First-principles data

## HfMoP (P-62m), (10-10) surface, 17.8 Å film
PBEsol results
mean distance to the nearest neighbour: 2.540 Å
distance between the film's outermost nuclei: 16.32 Å
shortest distance between two atoms: 2.400 Å

## cubic GeTe (Fm-3m)
PBEsol results
remark: doubtful: the cell's symmetry or starting geometry may have kept it from a lower structure
mean distance to the nearest neighbour: 2.946 Å
shortest distance between two atoms: 2.946 Å

## Ga₂TeSe (R3m), atomically thin sheet, N = 2 layers
PBE+D3(BJ) results
mean distance to the nearest neighbour: 2.513 Å
height between the outermost atoms: 12.98 Å
mean spacing of the layers: 8.077 Å

## AlNbTe₄ (P2/m), atomically thin sheet, N = 2 layers
PBE+D3(BJ) results
mean distance to the nearest neighbour: 2.742 Å
height between the outermost atoms: 10.05 Å
mean spacing of the layers: 6.505 Å

## NiAl₃ (nickel trialuminide) (R3̄m), (112̄0) face, t_film = 7.0 Å
PBEsol results
mean distance to the nearest neighbour: 2.476 Å
distance between the film's outermost nuclei: 5.677 Å
shortest distance between two atoms: 2.312 Å

## C49-titanium disilicide, (001) face, t_film = 7.1 Å
PBEsol results
mean distance to the nearest neighbour: 2.453 Å
distance between the film's outermost nuclei: 5.529 Å
shortest distance between two atoms: 2.368 Å

## marcasite-type RuAs2 (Pnnm), (100) surface, 5.4 Å film
PBEsol results
mean distance to the nearest neighbour: 2.357 Å
distance between the film's outermost nuclei: 4.492 Å
shortest distance between two atoms: 2.346 Å

## NiHg₂CdPb₂ (R3̄m), (112̄0) face, t_film = 4.6 Å
PBEsol results
mean distance to the nearest neighbour: 2.640 Å
distance between the film's outermost nuclei: 2.953 Å
shortest distance between two atoms: 2.558 Å

## MgCuAl₂, (001)-oriented slab, roughly 11 Å in thickness, outermost Al sites occupied by In
PBEsol results
mean distance to the nearest neighbour: 2.578 Å
height between the outermost atoms: 10.43 Å
distance from a replaced site to the nearest atom of the rest of the film: 2.724 Å

## Ge (P63/mmc), (0001) surface, 5.0 Å film
PBEsol results
mean distance to the nearest neighbour: 2.815 Å
distance between the film's outermost nuclei: 2.240 Å
shortest distance between two atoms: 2.815 Å

## SnZnSe₂ (R3m), atomically thin sheet, layer count 1
PBE+D3(BJ) results
mean distance to the nearest neighbour: 2.563 Å
height between the outermost atoms: 4.898 Å
lattice constant a: 3.991 Å

## TaNbCN (R3m), (112̄0) face, t_film = 7.9 Å
PBE results
mean distance to the nearest neighbour: 2.096 Å
distance between the film's outermost nuclei: 6.391 Å
shortest distance between two atoms: 2.042 Å

## IrPd3 (P21/m), (010) surface, 3.9 Å film
PBEsol results
mean distance to the nearest neighbour: 2.547 Å
distance between the film's outermost nuclei: 2.039 Å
shortest distance between two atoms: 2.416 Å

## LiCuPb (P63/mmc), (11-20) surface, 7.0 Å film
PBE results
mean distance to the nearest neighbour: 2.753 Å
distance between the film's outermost nuclei: 5.086 Å
shortest distance between two atoms: 2.650 Å

## B₃P₂Sb (P3m1), (112̄0) face, t_film = 10.2 Å
PBE results
mean distance to the nearest neighbour: 1.989 Å
distance between the film's outermost nuclei: 9.650 Å
shortest distance between two atoms: 1.903 Å

## In3P2As (Imm2), (100) surface, 8.4 Å film
r2SCAN results
mean distance to the nearest neighbour: 2.547 Å
distance between the film's outermost nuclei: 7.005 Å
shortest distance between two atoms: 2.521 Å

## GaPSe₄ (I4̄), (100) face, t_film = 9.0 Å
PBE results
mean distance to the nearest neighbour: 2.260 Å
distance between the film's outermost nuclei: 8.740 Å
shortest distance between two atoms: 2.088 Å

## HfTiGe2 (P21/m), (010) surface, 11.4 Å film
PBEsol results
mean distance to the nearest neighbour: 2.578 Å
distance between the film's outermost nuclei: 9.801 Å
shortest distance between two atoms: 2.516 Å

## alpha-SnSe (Pnma), sheet, 4 layers
rev-vdW-DF2 results
mean distance to the nearest neighbour: 2.763 Å
height between the outermost atoms: 20.41 Å
mean spacing of the layers: 5.829 Å

## AgGaNBr (R3m), (112̄0) face, t_film = 6.6 Å
PBEsol results
mean distance to the nearest neighbour: 2.115 Å
distance between the film's outermost nuclei: 6.831 Å
shortest distance between two atoms: 1.834 Å

## Fe₃Ni₂ (C2/m), (001) face, t_film = 16.5 Å
PBE results
mean distance to the nearest neighbour: 2.463 Å
distance between the film's outermost nuclei: 15.20 Å
shortest distance between two atoms: 2.416 Å

## MgZn₃O₄ (Cm), (010) face, t_film = 4.9 Å
PBEsol results
mean distance to the nearest neighbour: 1.897 Å
distance between the film's outermost nuclei: 3.286 Å
shortest distance between two atoms: 1.858 Å

## TaWMo (Fmm2), (010) face, t_film = 9.2 Å
PBE results
mean distance to the nearest neighbour: 2.732 Å
distance between the film's outermost nuclei: 6.975 Å
shortest distance between two atoms: 2.701 Å

## PbSnO₂ (P4/nmm), atomically thin sheet, N = 2 layers
rev-vdW-DF2 results
mean distance to the nearest neighbour: 2.279 Å
height between the outermost atoms: 7.607 Å
mean spacing of the layers: 5.266 Å

## Ru₂Ni₂SiGe (P3m1), (112̄0) face, t_film = 6.2 Å
PBE results
mean distance to the nearest neighbour: 2.427 Å
distance between the film's outermost nuclei: 4.465 Å
shortest distance between two atoms: 2.351 Å

## alpha-cristobalite silica, (100) face, t_film = 10.2 Å
PBE results
mean distance to the nearest neighbour: 1.596 Å
distance between the film's outermost nuclei: 9.435 Å
shortest distance between two atoms: 1.539 Å

## BaFe₂PAs (I4mm), (100) face, t_film = 7.7 Å
PBEsol results
remark: doubtful
mean distance to the nearest neighbour: 2.410 Å
distance between the film's outermost nuclei: 6.044 Å
shortest distance between two atoms: 2.122 Å

## SnGeO₄ (Cmmm), (010) face, t_film = 13.3 Å
PBE results
mean distance to the nearest neighbour: 1.956 Å
distance between the film's outermost nuclei: 12.61 Å
shortest distance between two atoms: 1.867 Å

## AlSb (R-3m), sheet, 1 layer
PBE+D3(BJ) results
mean distance to the nearest neighbour: 2.785 Å
height between the outermost atoms: 5.925 Å
lattice constant a: 3.428 Å

## Cu₃Al₄ (C2/m), (100) face, t_film = 17.4 Å
PBE results
mean distance to the nearest neighbour: 2.585 Å
distance between the film's outermost nuclei: 16.76 Å
shortest distance between two atoms: 2.517 Å

## Li3As (P6/mmm), (11-20) surface, 4.5 Å film
PBE results
mean distance to the nearest neighbour: 2.429 Å
distance between the film's outermost nuclei: 2.450 Å
shortest distance between two atoms: 2.417 Å

## TiTaAl₄ (Amm2), (010) face, t_film = 7.7 Å
LDA results
mean distance to the nearest neighbour: 2.708 Å
distance between the film's outermost nuclei: 6.132 Å
shortest distance between two atoms: 2.650 Å